{"formula": "4H-silicon carbide", "case": "Mg-for-Si substitution (Mg_Si), 4H polytype, charge +1, spin 3/2, on the quasi-cubic site of Si, about C3v symmetry, nucleus: Mg with 4 C at 2.11 to 2.16 Å, part of the defect, 2.11 Å from the atom with the most spin", "xc": "r2SCAN on HSE06 geometries", "remark": "the isotropic part lacks core polarization", "isotropic ²⁵Mg hyperfine coupling a [MHz]": 6.09, "axial ²⁵Mg hyperfine coupling b (A∥ = a + 2b) [MHz]": 0.08}
{"formula": "isolated neutral N–Sc diatomic system", "case": "lowest state identified, negative values mean the scandium end is negative", "xc": "scalar-relativistic r2SCAN", "dipole moment (0.1 Å apart) [D]": 2.41, "dipole moment (0.125 Å apart) [D]": 4.58, "dipole moment (0.15 Å apart) [D]": 4.42, "dipole moment (0.2 Å apart) [D]": 3.99, "dipole moment (0.25 Å apart) [D]": 3.43, "dipole moment (0.3 Å apart) [D]": 2.62}